- amorphous In-Ga-Zn oxide (In:Ga:Zn = 2:1:3), O atom (bonded to 2 In and 1 Ga at 1.84 to 2.31 Å), defect-free, quenched sample 6: r2SCAN with semicore states (remark: such values missed their lab check; a learned potential made the glass; the sign means little, as η is near 1) ¹⁷O quadrupole coupling constant (C_Q) -4.92 MHz
- amorphous Ga2O3, O atom (bonded to 3 Ga; 3.49 Å from the defect) at an O vacancy (charge 0; the missing O was bonded to 3 Ga; nearest metals Ga at 1.4 Å, Ga at 1.8 Å, Ga at 2.2 Å, Ga at 2.8 Å and Ga at 3.0 Å): r2SCAN (remark: such values missed their lab check; a learned potential made the glass) ¹⁷O quadrupole coupling constant (C_Q) 5.39 MHz, quadrupolar asymmetry parameter η_Q 0.47
- amorphous Ga-Zn oxide (Ga:Zn = 1:2), O atom (of a hydroxyl; neighbours Zn at 1.93 Å (which has 4 O), Zn at 1.97 Å (3 O); H at 0.971 Å; 0.97 Å from the defect) at interstitial H (charge -1; as a hydroxyl; nearest metals Zn at 2.4 Å, Zn at 2.5 Å, Zn at 2.6 Å, Zn at 2.6 Å and Ga at 3.2 Å): LAK on r2SCAN geometries (remark: such values missed their lab check; a learned potential made the glass; metals trap two of the electrons, and in HSE06 such forms are almost never as stable as charge +1; includes a lasting rearrangement of the glass) ¹⁷O quadrupole coupling constant (C_Q) -6.85 MHz, quadrupolar asymmetry parameter η_Q 0.33
- amorphous In-Ga-Zn oxide (In:Ga:Zn = 4:1:1), O atom (bonded to 4 In; 2.98 Å from the defect) at an O vacancy (charge 0; the missing O was bonded to 4 In; nearest metals In at 1.8 Å, In at 2.0 Å, In at 2.4 Å, In at 2.7 Å and In at 3.6 Å): r2SCAN (remark: such values missed their lab check; a learned potential made the glass; it may ionize in a larger cell) ¹⁷O quadrupole coupling constant (C_Q) -1.84 MHz, quadrupolar asymmetry parameter η_Q 0.79
- amorphous In-Ga oxide (In:Ga = 1:1), O atom (bonded to 1 In and 3 Ga at 1.88 to 2.25 Å), defect-free, quenched sample 6: r2SCAN with semicore states (remark: such values missed their lab check; a learned potential made the glass) ¹⁷O quadrupole coupling constant (C_Q) 2.82 MHz
- amorphous In-Ga oxide (In:Ga = 2:1), O atom (bonded to 2 In and 1 Ga at 1.87 to 2.08 Å), defect-free, quenched sample 4: LAK on r2SCAN geometries (remark: such values missed their lab check; a learned potential made the glass) ¹⁷O quadrupole coupling constant (C_Q) 4.55 MHz
- amorphous In-Ga oxide (In:Ga = 1:2), O atom (bonded to 1 In and 2 Ga; 3.91 Å from the defect) at an O vacancy (charge +2; the missing O was bonded to 3 Ga; nearest metals Ga at 2.0 Å, Ga at 2.1 Å, Ga at 2.2 Å, In at 3.2 Å and Ga at 3.7 Å): LAK on r2SCAN geometries (remark: such values missed their lab check; a learned potential made the glass; includes a lasting rearrangement of the glass) ¹⁷O quadrupole coupling constant (C_Q) 5.01 MHz
- amorphous oxide of Ga and Zn in the atomic ratio 1:5, O atom (bonded to 1 Ga and 3 Zn at 1.94 to 2.14 Å), defect-free, melt-quenched sample 6: LAK on r2SCAN geometries (remark: such values missed their lab check; a learned potential made the glass) ¹⁷O quadrupole coupling constant (C_Q) 2.09 MHz